DFT results

With PBEsol, harmonic, we obtain for NdAlH6 [R-3m, No. 166] a lowest optical phonon at Γ (negative if imaginary) by PBEsol of -237 cm⁻¹, a highest phonon at Γ without the LO shift by PBEsol of 1653 cm⁻¹, a lowest phonon among the waves that double the cell (negative if imaginary) by PBEsol of 75 cm⁻¹, a most imaginary phonon (negative, or 0 if there is none) by PBEsol of -237 cm⁻¹ and a top of the phonon spectrum by PBEsol of 1655 cm⁻¹.
With HSE06 hybrid DFT, we obtain for Cs2CdTe2 [Ibam, No. 72] a calculated least direct gap of 2.76 eV.
Calculations on Mn3(NH3)S3 [P21/m, No. 11] with r2SCAN+rVV10 yield an energy of formation of -0.77 eV/atom.
Calculations on CaCd2Al2 [I4/mmm, No. 139] with r2SCAN meta-GGA yield a density of 4.72 g/cm³, a cohesive energy of 2.49 eV/atom and a states at Fermi level of 0.29 per eV per atom.
With r2SCAN+U, we obtain for GdCrO3 [Imma, No. 74] an energy of formation of -3.13 eV/atom.
Calculations on Cs2IrF6 [P-3m1, No. 164] with r2SCAN meta-GGA (remark: the magnetic order is undecided) yield a largest atomic moment of 0.52 μB, a magnetisation of 0.00 T and a lead of parallel spins over the best other order of -1 meV per magnetic atom.
Calculations on Rb2CrBr4 [P21/c, No. 14] with r2SCAN+rVV10 yield a volume of 34.1 Å³/atom.
Calculations on RbAlSi [C2/m, No. 12] with r2SCAN+rVV10 yield an energy of formation of 0.01 eV/atom.
With r2SCAN+U, we obtain for CsNiInF6 [Imma] a density of 4.57 g/cm³ and an energy above competing phases of -7 meV/atom.
With DFT (PBE), we obtain for NaLuS2 [R-3m, No. 166] a net moment of 0.00 μB/atom.
Calculations on GaRuO4 [P21/c, No. 14] with r2SCAN meta-GGA yield a largest atomic moment of 1.40 μB, a magnetisation of 0.00 T and a lead of parallel spins over the best other order of -157 meV per magnetic atom.
Calculations on K2NiBr6 [P21/c] with r2SCAN+rVV10 yield a largest atomic moment of 1.50 μB, a magnetisation of 0.00 T and a lead of parallel spins over the best other order of -92 meV per magnetic atom.
With DFT (PBE), we obtain for skutterudite NiP3 a density of 4.19 g/cm³, an energy above competing phases of -28 meV/atom, a cohesive energy of 4.13 eV/atom and a states at Fermi level of 0.50 per eV per atom. In the lab, NiP3 (Im-3) shows a density of 4.19 g/cm³ (CoAs3 type, 291 K).
Calculations on K2LiCrF6 [P4/mmm, No. 123] with r2SCAN meta-GGA yield a magnetisation μ0M in r2SCAN of 0.00 T.
With r2SCAN+U, we obtain for RbBaNiO3 [Cmce, No. 64] a calculated band gap of 1.96 eV.
With r2SCAN+U fit to orders, Monte Carlo, we obtain for V3Re2F15 [C2] (transition: Curie) a Curie temperature by the fit to orders of 298 K.